[r2SCAN] calcium magnesium metasilicate diopside: bulk modulus = 116 GPa; vs measured: bulk modulus 113 GPa (clinopyroxene, 298 K, adiabatic)
[r2SCAN+rVV10] Mo₂TeS₃ in No. 156: bulk modulus = 54 GPa
[r2SCAN] Ga₃Ir₂Ba in No. 63: bulk modulus = 113 GPa
[r2SCAN] IrSbS in Pca21: bulk modulus = 153 GPa
[r2SCAN+rVV10] C4H6CdClN3O3S in P-1: bulk modulus = 29 GPa
[r2SCAN] Ga₄CuPdSc₂ in No. 38: bulk modulus = 113 GPa
[r2SCAN] Ga₂ZnNb in No. 119: bulk modulus = 133 GPa
[r2SCAN] BaMgPd2Zn2 in P-3m1: bulk modulus = 61 GPa
[r2SCAN] BiMg₇ in No. 225: bulk modulus = 42 GPa
[r2SCAN] Pt₄Pd₃Mo in No. 139: bulk modulus = 239 GPa
[r2SCAN] RhMnCaGe₂ in No. 119: bulk modulus = 95 GPa
[r2SCAN+rVV10] CaMg₂Cl₆·12H₂O in No. 148: bulk modulus = 16 GPa
[r2SCAN] FePt2O6 in P-31m: bulk modulus = 194 GPa
[r2SCAN] Li2Mg2Si4O11 in P-1: bulk modulus = 82 GPa
[r2SCAN] La3Pd2Zn9 in Immm: bulk modulus = 79 GPa
[r2SCAN+rVV10] TiP₂Se₆ in No. 146: bulk modulus = 20 GPa